{"formula": "potassium indium oxide (KInO2)", "sg": "Pna2_1, orthorhombic", "xc": "DFT (LDA)", "formation energy [eV per atom]": -1.8}
{"formula": "BaMgRh2N2", "sg": "P4/mmm", "xc": "AM05", "remark": "doubtful: it includes the strain energy of another functional's geometry", "formation energy [eV per atom]": -0.1}
{"formula": "Mo2Ti2CN", "sg": "Imm2, orthorhombic", "xc": "DFT (PBEsol)", "formation energy [eV per atom]": -0.7}
{"formula": "TiHf3CN3", "sg": "P4mm, tetragonal", "xc": "hybrid DFT (HSE06)", "remark": "doubtful: it includes the strain energy of another functional's geometry", "formation energy [eV per atom]": -1.6}
{"formula": "copper zinc aluminum sulfide (CuZn2AlS4)", "sg": "I-4, tetragonal", "xc": "r2SCAN+D4", "formation energy [eV per atom]": -1.0}
{"formula": "La2Pd2PBiO2", "sg": "P4mm, tetragonal", "xc": "DFT (PBEsol)", "formation energy [eV per atom]": -1.9}
{"formula": "sodium palladium hydride (Na2PdH4)", "sg": "I4/mmm, tetragonal", "xc": "RPA@r2SCAN", "formation energy [eV per atom]": -0.3}
{"formula": "SrRuNiO6", "sg": "P312", "xc": "SCAN+rVV10", "formation energy [eV per atom]": -1.6}
{"formula": "Zr4ZnSiC2", "sg": "P-6m2", "xc": "SCAN+rVV10", "remark": "doubtful: it includes the strain energy of another functional's geometry", "formation energy [eV per atom]": -0.7}
{"formula": "Ga4InAs4P", "sg": "Imm2, orthorhombic", "xc": "DFT (LDA)", "formation energy [eV per atom]": -0.3}
{"formula": "KBiW2O8", "sg": "I-4", "xc": "DFT (PBEsol)", "formation energy [eV per atom]": -2.0}
{"formula": "intermetallic Zr2RhZn", "sg": "Fm-3m, cubic", "xc": "hybrid DFT (HSE06)", "formation energy [eV per atom]": -0.5}
{"formula": "MoSiC2", "sg": "R3m", "xc": "LAK", "remark": "doubtful: it includes the strain energy of another functional's geometry", "formation energy [eV per atom]": 0.3}
{"formula": "ordered Ga2Se2.5S0.5", "sg": "Cm, monoclinic", "xc": "r2SCAN+D4", "formation energy [eV per atom]": -0.7}
{"formula": "Ga2Ag2SeTe3", "sg": "C2, monoclinic", "xc": "DFT (PBEsol)", "formation energy [eV per atom]": -0.3}
{"formula": "In2NP", "sg": "P3m1, trigonal", "xc": "PET-MAD-S 1.6 (machine-learned potential)", "formation energy [eV per atom]": -0.1}
{"formula": "intermetallic Ba2Cu3Al", "sg": "Cm, monoclinic", "xc": "hybrid DFT (HSE06)", "remark": "doubtful: it includes the strain energy of another functional's geometry", "formation energy [eV per atom]": 0.0}
{"formula": "copper tin arsenide (Cu4SnAs10)", "sg": "R3m, rhombohedral", "xc": "DFT (PBEsol)", "formation energy [eV per atom]": 0.1}
{"formula": "ZrSn3S7Te", "sg": "P3m1, trigonal", "xc": "r2SCAN+D3(BJ)", "formation energy [eV per atom]": -0.8}
{"formula": "ordered Ga0.8Al0.2N", "sg": "R3m, rhombohedral", "xc": "PET-MAD-S 1.6+D3(BJ) (machine-learned potential)", "formation energy [eV per atom]": -0.9}
{"formula": "B4P2AsSb", "sg": "Amm2", "xc": "DFT (PBEsol)", "formation energy [eV per atom]": 0.0}
{"formula": "VIr2Ga", "sg": "Fm-3m", "xc": "DFT (r2SCAN)", "formation energy [eV per atom]": -0.5}
{"formula": "Ba2Cu3P", "sg": "Pmm2", "xc": "r2SCAN+rVV10", "remark": "doubtful: it includes the strain energy of another functional's geometry", "formation energy [eV per atom]": -0.4}
{"formula": "niobium gold nitride (Nb3AuN)", "sg": "Pm-3m, cubic", "xc": "rMS-RPBEl", "formation energy [eV per atom]": -0.6}
{"formula": "Ga2CaB2O7", "sg": "R32, rhombohedral", "xc": "DFT (PBEsol)", "formation energy [eV per atom]": -2.4}
{"formula": "AgSn2", "sg": "I4/mcm", "xc": "DFT (r2SCAN)", "formation energy [eV per atom]": 0.1}
{"formula": "intermetallic ScAgAu", "sg": "I4mm, tetragonal", "xc": "PET-OMat-S (machine-learned potential)", "formation energy [eV per atom]": -0.6}
{"formula": "Sn2GeSi5", "sg": "Cmm2", "xc": "hybrid DFT (HSE06)", "remark": "doubtful: it includes the strain energy of another functional's geometry", "formation energy [eV per atom]": 0.1}
{"formula": "Pt2TiS2Se4", "sg": "Cm, monoclinic", "xc": "r2SCAN+D3(BJ)", "formation energy [eV per atom]": -0.8}
{"formula": "SrPtO3", "sg": "Imma", "xc": "MACE-MPA-0 (machine-learned potential)", "formation energy [eV per atom]": -1.6}
{"formula": "rubidium potassium palladium carbide (RbKPdC2)", "sg": "P3m1, trigonal", "xc": "vdW-DF-C09", "formation energy [eV per atom]": 0.0}
{"formula": "GaAl2Ag3Sc3Li3", "sg": "Imm2, orthorhombic", "xc": "SCAN", "remark": "doubtful: it includes the strain energy of another functional's geometry", "formation energy [eV per atom]": -0.4}